| formula | case | theory | average Born effective charge of O perpendicular to the c axis [e] | Z*$_{33}$(O), mean, with axis 3 along c [e] |
|---|---|---|---|---|
| wurtzite-structure Zn$_{0.67}$Mg$_{0.33}$O with 8.33% cation-site occupancy by scandium and 4.17% charge-compensating metal-site vacancies | fully relaxed Zn$_{26}$Mg$_{16}$Sc$_4$O$_{48}$ supercell, one special quasi-random structure | r2SCAN+rVV10 | -1.98 | -2.08 |